Computed values

Crystal, Symmetry, Case, Functional, Remark, Result, experimental value
MgO(100) (Fm-3m) covered by PtGe₂(010) (Pnnm), -, -, r2SCAN+rVV10, -, minimum distance across the interface d_min 2.20 Å; interface dipole Δ 2.44 eV, -
CaO(100) (Fm-3m)/BaSiO₃(001) (P2₁2₁2₁) heterojunction, -, -, r2SCAN+rVV10 with HSE06 band edges, -, hole barrier from CaO into BaSiO₃ 1.93 eV; electron barrier from BaSiO₃ into CaO 0.787 eV, -
RuGa₂(001) (Fddd) covered by MgI₂(0001) (P-3m1), -, -, r2SCAN+rVV10, -, work per unit area to separate the interface into two free surfaces 0.304 J m-2; minimum distance across the interface d_min 3.24 Å; interface dipole Δ -0.704 eV, -
Si₀.₂₅Ge₀.₆₂₅Sn₀.₁₂₅–Si₀.₇₁₈₇₅Ge₀.₂₈₁₂₅ heterointerface on Si₀.₇₅Ge₀.₂₅(001), -, -, HSE06+SOC, -, electron barrier from Si₀.₂₅Ge₀.₆₂₅Sn₀.₁₂₅ into Si₀.₇₁₈₇₅Ge₀.₂₈₁₂₅ -0.125 eV; hole barrier from Si₀.₂₅Ge₀.₆₂₅Sn₀.₁₂₅ into Si₀.₇₁₈₇₅Ge₀.₂₈₁₂₅ 0.754 eV; calculated Eg(Si₀.₂₅Ge₀.₆₂₅Sn₀.₁₂₅) 0.387 eV; calculated Eg(Si₀.₇₁₈₇₅Ge₀.₂₈₁₂₅) 1.02 eV, -
Ga₂O₃(100) (C2/m) covered by MoO₂(010) (P2₁/c), -, -, r2SCAN+rVV10, this method failed a lab check: work of separation, work per unit area to separate the interface into two free surfaces 0.314 J m-2, -
Si0.84375Ge0.15625/Si0.96875Sn0.03125 on Si(110), -, -, HSE06+SOC, -, electron barrier from Si₀.₈₄₃₇₅Ge₀.₁₅₆₂₅ into Si₀.₉₆₈₇₅Sn₀.₀₃₁₂₅ -0.0683 eV; hole barrier from Si₀.₈₄₃₇₅Ge₀.₁₅₆₂₅ into Si₀.₉₆₈₇₅Sn₀.₀₃₁₂₅ 0.0227 eV; calculated Eg(Si₀.₈₄₃₇₅Ge₀.₁₅₆₂₅) 0.993 eV; calculated Eg(Si₀.₉₆₈₇₅Sn₀.₀₃₁₂₅) 0.948 eV, -
Al0.1875Ga0.8125N/In0.125Al0.875N on Al0.1875Ga0.8125N(0001), -, -, HSE06+SOC, this method failed a lab check: barrier for holes, hole barrier from Al₀.₁₈₇₅Ga₀.₈₁₂₅N into In₀.₁₂₅Al₀.₈₇₅N 0.339 eV, -
orthorhombic Zr₆CuSn₂, No. 63, -, r2SCAN+rVV10, -, density 7.45 g/cc; E_compound − E_competing phases 68 meV/atom; E_coh 5.59 eV atom⁻¹; total DOS at the Fermi energy 1.03 per eV per atom, -
triclinic BiGaGe₆O₁₆, No. 2, -, r²SCAN, -, average volume per atom 10 Å³/atom, -
tetragonal Zn₈TeSe₂S₅, No. 81, -, r²SCAN, -, density 4.71 g/cc; E_coh 2.99 eV atom⁻¹, -
BaSnO₃(100) (Pm-3m)/BaZrO₃(100) (Pm-3m) heterojunction, -, -, r2SCAN+rVV10 with HSE06 band edges, -, hole barrier from BaSnO₃ into BaZrO₃ -0.253 eV; electron barrier from BaZrO₃ into BaSnO₃ -2.35 eV, -
NaSbO₃–K₀.₅Ag₀.₅TaO₃ heterointerface on SrTiO₃(001), -, -, a dielectric-dependent hybrid+SOC, this method failed a lab check: barrier for electrons, electron barrier from NaSbO₃ into K₀.₅Ag₀.₅TaO₃ 1.21 eV, -
Mg6Zn2TeSe2S5, P-4m2, -, r²SCAN, -, r2SCAN electronic dielectric constant 4.57, -
Ti₃Se₄(10-10) (P6₃/m)/Mg₂Si(110) (Fm-3m) Schottky contact, -, -, r2SCAN+rVV10 with HSE06 band edges, this method failed a lab check: a barrier's change between two metals on one substrate, Schottky barrier to the conduction band 0.235 eV; Schottky barrier to the valence band 0.303 eV, -
vertical HfSeS/PtSeTe heterostructure of monolayers, -, -, r2SCAN+rVV10 with HSE06 band edges, "unreliable, as it has next to no gap; this method failed a lab check: barrier for holes", hole barrier from PtSeTe into HfSeS 1.20 eV, -
Mn7C3, Pnma, -, r²SCAN, -, maximum local moment m_max 3.10 μ_B; Js 0.00 T; abs((N_↑ − N_↓)/(N_↑ + N_↓)) at EF 0.00 %, -
orthorhombic ZnS, No. 55, -, HSE, -, calculated VBM–CBM gap 3.5 eV, "ZnS (sphalerite, F-43m): band gap = 3.7 eV (0 K)"
ScPdSb(110) (F-43m)/LaScO₃(100) (Pnma) heterojunction, -, -, r2SCAN+rVV10 with HSE06 band edges, -, hole barrier from ScPdSb into LaScO₃ 3.89 eV; electron barrier from LaScO₃ into ScPdSb -1.55 eV, -
ScRh4Si2, Pnma, (211) surface, r²SCAN, -, electron work function 4.1 eV, -
ZnTe(110) (F-43m) covered by RbCl(100) (Fm-3m), -, -, r2SCAN+rVV10, -, work per unit area to separate the interface into two free surfaces 0.176 J m-2; minimum distance across the interface d_min 2.36 Å; interface dipole Δ -1.01 eV, -
Al₂O₃(100) (C2/m) covered by Ba₃V₂O₈(01-15) (R-3m), -, -, r2SCAN+rVV10, -, work per unit area to separate the interface into two free surfaces 0.995 J m-2; minimum distance across the interface d_min 1.93 Å; interface dipole Δ -1.25 eV, -
Pt3Tc on amorphous SiO2, -, -, r²SCAN, a learned potential made the glass, WF_eff 4.93 eV; Φm of the separated electrode 5.14 eV; work of adhesion Wad for rigid separation 0.617 J m-2, -
hexagonal Y₃CuGeS₇, No. 173, -, r²SCAN, -, average volume per atom 20 Å³/atom, -
"Pm-3m LaSn3(100) on Fm-3m NaF(100), fit 2", -, -, r2SCAN+rVV10, -, minimum distance across the interface d_min 2.68 Å; interface dipole Δ 1.74 eV, -
Ni(111)/ML SnO junction, -, -, r2SCAN+rVV10 with HSE06 band edges, "this method failed a lab check: a barrier's change between two contacts, against spectra", Schottky barrier to the conduction band 1.68 eV; Schottky barrier to the valence band 2.31 eV, -
Ga₂AsP(100) (P-4m2) [zincblende (110)] covered by Ti(10-10) (P6₃/mmc), -, -, r2SCAN+rVV10, this method failed a lab check: work of separation, work per unit area to separate the interface into two free surfaces 3.18 J m-2, -
CoAl₂O₄(110) (Fd-3m) covered by ZnAl₂O₄(110) (Fd-3m), -, -, r2SCAN+rVV10, -, work per unit area to separate the interface into two free surfaces 4.88 J m-2; minimum distance across the interface d_min 1.91 Å; interface dipole Δ 0.0451 eV, -
orthorhombic Zr₄Ta₅Os₂Al, No. 38, -, r²SCAN, -, total magnetic moment per atom 0.0 μ_B/atom, -
ZnS(110) (F-43m)/V₂MoO₈(010) (Cmm2) heterojunction, -, -, r2SCAN+rVV10 with HSE06 band edges, -, hole barrier from ZnS into V₂MoO₈ 1.07 eV; electron barrier from V₂MoO₈ into ZnS 2.53 eV, -
Fm-3m PbTe(100) on R-3 Y6WO12(11-20), -, -, r2SCAN+rVV10, -, work per unit area to separate the interface into two free surfaces 0.733 J m-2; minimum distance across the interface d_min 2.38 Å; interface dipole Δ 1.86 eV, -
"ZnTe(111)A (F-43m) covered by Pt(111) (Fm-3m), lattice match 4", -, -, r2SCAN+rVV10, -, minimum distance across the interface d_min 2.50 Å; interface dipole Δ 0.806 eV, -
tetragonal MnTiN₂, No. 123, -, r²SCAN, -, maximum local moment m_max 3.32 μ_B; Js 0.00 T; abs((N_↑ − N_↓)/(N_↑ + N_↓)) at EF 0.00 %; magnetic energy difference ΔE = E_other − EFM (lowest-energy other order) -39 meV per magnetic atom, -